Na2NiO3 (C2/m), temperature: 300; r2SCAN+U; maximum directional κL at room temperature from the r2SCAN+U phonon Boltzmann transport equation 12.33 W/m·K; average κL at room temperature without isotope scattering (r2SCAN+U, phonon BTE) 9.62 W/m·K; four-phonon scattering fraction for heat-carrying modes at room temperature from the Boltzmann transport equation with r2SCAN+U 18 %; MFP above which phonons contribute half of κL at room temperature from the Boltzmann transport equation with r²SCAN+U 22.3 nm
Ac2CoAlO6 (Fm-3m, #225), temperature: 300; r2SCAN+U; maximum directional κL at room temperature from the r2SCAN+U phonon Boltzmann transport equation 10.45 W/m·K; r2SCAN+U BTE phonon thermal conductivity κph in the direction of poorest heat conduction at room temperature 10.45 W/m·K; ratio of κph along the most conductive direction to that along the least conductive (300 K, Boltzmann equation, r²SCAN+U) 1.00; average κL at room temperature without isotope scattering (r2SCAN+U, phonon BTE) 10.46 W/m·K; mean fractional phonon linewidth ⟨Γ/ω⟩ at room temperature from r²SCAN+U 1.8 %; coherence fraction κC/κL at room temperature (r2SCAN+U, BTE) 4 %
Ca2MgMoO6 (P2_1/c, #14), temperature: 300; r2SCAN+U; maximum directional κL at room temperature from the r2SCAN+U phonon Boltzmann transport equation 5.23 W/m·K; average κL at room temperature without isotope scattering (r2SCAN+U, phonon BTE) 4.85 W/m·K; four-phonon scattering fraction for heat-carrying modes at room temperature from the Boltzmann transport equation with r2SCAN+U 7 %; MFP above which phonons contribute half of κL at room temperature from the Boltzmann transport equation with r²SCAN+U 31.0 nm
3R-silver cobalt oxide, temperature: 300; r2SCAN+U; maximum directional κL at room temperature from the r2SCAN+U phonon Boltzmann transport equation 97.44 W/m·K; r2SCAN+U BTE phonon thermal conductivity κph in the direction of poorest heat conduction at room temperature 41.99 W/m·K; ratio of κph along the most conductive direction to that along the least conductive (300 K, Boltzmann equation, r²SCAN+U) 2.32; average κL at room temperature without isotope scattering (r2SCAN+U, phonon BTE) 80.09 W/m·K; average phonon linewidth-to-frequency ratio at room temperature from the Boltzmann transport equation with r2SCAN+U 0.4 %; coherence fraction κC/κL at room temperature (r2SCAN+U, BTE) 0.0 %
RaBaNi2O6 (P-6m2, #187), temperature: 300; r2SCAN+U; maximum directional κL at room temperature from the r2SCAN+U phonon Boltzmann transport equation 42.38 W/m·K; lattice thermal conductivity κl along the lowest-conductivity direction, calculated with r²SCAN+U at room temperature 1.91 W/m·K; κ_lat anisotropy (most conductive over least conductive direction) at room temperature calculated with r2SCAN+U 22.2; average κL at room temperature without isotope scattering (r2SCAN+U, phonon BTE) 16.47 W/m·K; mean fractional phonon linewidth ⟨Γ/ω⟩ at room temperature from r²SCAN+U 1.7 %; four-phonon scattering fraction for heat-carrying modes at room temperature from the Boltzmann transport equation with r2SCAN+U 16 %
KNi2CoO6 (P-31m, #162), temperature: 300; r2SCAN+U; maximum directional κL at room temperature from the r2SCAN+U phonon Boltzmann transport equation 51.31 W/m·K; lattice thermal conductivity κl along the lowest-conductivity direction, calculated with r²SCAN+U at room temperature 2.18 W/m·K; κ_lat anisotropy (most conductive over least conductive direction) at room temperature calculated with r2SCAN+U 23.5; average κL at room temperature without isotope scattering (r2SCAN+U, phonon BTE) 37.75 W/m·K; mean fractional phonon linewidth ⟨Γ/ω⟩ at room temperature from r²SCAN+U 0.6 %; four-phonon scattering fraction for heat-carrying modes at room temperature from the Boltzmann transport equation with r2SCAN+U 9 %
delafossite CuCoO2 (R-3m), temperature: 300; r2SCAN+U; maximum directional κL at room temperature from the r2SCAN+U phonon Boltzmann transport equation 121.03 W/m·K; average κL at room temperature without isotope scattering (r2SCAN+U, phonon BTE) 121.44 W/m·K; four-phonon scattering fraction for heat-carrying modes at room temperature from the Boltzmann transport equation with r2SCAN+U 13 %; MFP above which phonons contribute half of κL at room temperature from the Boltzmann transport equation with r²SCAN+U 144.6 nm; enhancement of lattice thermal conductivity by isotopic purification at room temperature (r2SCAN+U) 2.6 %